Computed values

Lu2TeS2 (Immm)
functional: HSE06+D3
computed least direct gap: 2.76 eV
density: 6.63 g/cm³
energy above competing phases: 44 meV/atom

La5B4N9 (Pbcm)
functional: DFT-r2SCAN
shear modulus: 68 GPa
Young's modulus: 173 GPa

RbLiMoO4 (Cc)
functional: r2SCAN+rVV10
shear modulus: 14 GPa
Young's modulus: 36 GPa

KSr2BiO5 (Immm)
functional: DFT-r2SCAN
density: 5.46 g/cm³
energy above competing phases: 7 meV/atom
cohesive energy: 4.41 eV/atom

AgAlTeS (I212121)
functional: DFT-HSE06
formation energy: -0.67 eV per atom

Ta8Ir (R-3)
functional: optB86b-vdW
density: 17.45 g/cm³
energy above competing phases: 20 meV/atom
states at Fermi level: 0.82 per eV per atom

InSnTe (R-3m)
functional: DFT-r2SCAN
electron-phonon coupling λ with 0.05 electrons per atom in r2SCAN: 0.61
logarithmic mean energy of the phonons that couple with 0.05 electrons per atom in r2SCAN: 6.0 meV
superconducting temperature by anisotropic theory with 0.05 electrons per atom in r2SCAN: 1.5 K
superconducting temperature with 0.05 electrons per atom in r2SCAN: 1.5 K

AgZn2GaS4 (I-4), temperature: 300
functional: r2SCAN+rVV10
lattice thermal conductivity in its best direction at 300 K by the Boltzmann equation in r2SCAN: 4.61 W/(m K)
mean lattice thermal conductivity with one isotope of each element at 300 K by the Boltzmann equation in r2SCAN: 4.32 W/(m K)
share of the heat-carrying phonons' scattering that is by four-phonon collisions at 300 K by the Boltzmann equation in r2SCAN: 22.8 %
free path beyond which half of the heat is carried at 300 K by the Boltzmann equation in r2SCAN: 65.6 nm
lattice thermal conductivity along a at 300 K by the Boltzmann equation in r2SCAN: 4.61 W/(m K)
lattice thermal conductivity along b at 300 K by the Boltzmann equation in r2SCAN: 4.61 W/(m K)

double perovskite Sr2MgOsO6
functional: DFT-HSE06
volume: 12.2 Å³ per atom

BaAgGa6 (P4/mmm)
functional: DFT-r2SCAN
formation energy: -0.32 eV per atom

Sc2V3O8 (C2/m), (111) surface
functional: DFT-r2SCAN
surface energy: 1.29 J/m²

Pr3As2S (Immm)
functional: DFT-r2SCAN
density: 6.18 g/cm³
energy above competing phases: -6 meV/atom
states at Fermi level: 0.26 per eV per atom

Rh3Zn4 (I4/mmm)
functional: DFT-r2SCAN
formation energy: -0.41 eV per atom

Ga2GeSe (I-42d)
functional: r2SCANh
electronic permittivity: 11.22
lowest optical vibration at Γ: 71 cm⁻¹
highest vibration at Γ, with the longitudinal shift: 307 cm⁻¹

Ga2Al2Sb2O9 (Pbam), temperature: 300
functional: Boltzmann equation in the hybrid HSE06
mean lattice thermal conductivity at 300 K by the Boltzmann equation in HSE06: 9.31 W/(m K)
lattice thermal conductivity in its worst direction at 300 K by the Boltzmann equation in HSE06: 7.89 W/(m K)
ratio of the best direction's lattice thermal conductivity to the worst's at 300 K by the Boltzmann equation in HSE06: 1.45
mean width of the phonons, as a share of their frequency, at 300 K by the Boltzmann equation in HSE06: 1.38 %
share of the lattice thermal conductivity that is tunnelling between modes at 300 K by the Boltzmann equation in HSE06: 4.76 %

BeSnAsP (Cc), (22-3) surface
functional: r2SCAN+rVV10
surface energy: 1.11 J/m²

BeSnSb2 (I-42d)
functional: r2SCAN+rVV10
lattice thermal conductivity along a at 300 K by the Boltzmann equation in r2SCAN: 20.97 W/(m K)
lattice thermal conductivity along b at 300 K by the Boltzmann equation in r2SCAN: 20.97 W/(m K)
lattice thermal conductivity along c at 300 K by the Boltzmann equation in r2SCAN: 18.27 W/(m K)
free path beyond which half of the heat is carried at 300 K by the Boltzmann equation in r2SCAN: 650.9 nm
mean lattice thermal conductivity with one isotope of each element at 300 K by the Boltzmann equation in r2SCAN: 20.63 W/(m K)
share of the heat-carrying phonons' scattering that is by four-phonon collisions at 300 K by the Boltzmann equation in r2SCAN: 7.8 %

MoTe2O7 (P21/c)
functional: r2SCAN+rVV10
computed Kane energy of the transition across the least direct gap: 0.06 eV

CaNdB12 (Fm-3m), (211) surface
functional: DFT-r2SCAN
surface energy: 2.28 J/m²

Ge2Se3 (R-3m)
functional: optB86b-vdW
density: 5.71 g/cm³
energy above competing phases: 20 meV/atom
states at Fermi level: 0.48 per eV per atom

CaAl2As2 (R-3m)
functional: DFT-r2SCAN
lattice thermal conductivity along a at 300 K by the Boltzmann equation in r2SCAN: 14.77 W/(m K)
lattice thermal conductivity along b at 300 K by the Boltzmann equation in r2SCAN: 14.77 W/(m K)
lattice thermal conductivity along c at 300 K by the Boltzmann equation in r2SCAN: 12.48 W/(m K)
free path beyond which half of the heat is carried at 300 K by the Boltzmann equation in r2SCAN: 43.4 nm
mean lattice thermal conductivity with one isotope of each element at 300 K by the Boltzmann equation in r2SCAN: 14.09 W/(m K)
share of the heat-carrying phonons' scattering that is by four-phonon collisions at 300 K by the Boltzmann equation in r2SCAN: 7.9 %

Mg2TeO5 (C2/c)
functional: DFT-r2SCAN
density: 4.80 g/cm³
energy above competing phases: 10 meV/atom
cohesive energy: 4.60 eV/atom

PbAl2Te4 (P4/nbm)
functional: AMSET without the carriers' screening of phonons (r2SCAN's bands fitted to HSE06's, with spin-orbit coupling)
mobility of electrons at 600 K by AMSET: 39 cm²/(V s)
peak power factor with electrons at 600 K by AMSET: 3.6 μW/(cm K²)
Seebeck coefficient with 10¹⁹ electrons per cm³ at 600 K by AMSET: -226 μV/K
peak figure of merit with electrons at 600 K for an assumed lattice: 0.18
mobility of electrons at 600 K by AMSET along the second-best axis: 40 cm²/(V s)
rate at which polar phonons scatter electrons in the pure crystal at 600 K: 219.9 per ps

ScHf6N (C2/c)
functional: DFT-r2SCAN
highest vibration at Γ, without the longitudinal shift: 514 cm⁻¹
lowest optical vibration: 60 cm⁻¹
frequency of Sc in step with its own copies: 204.6 cm⁻¹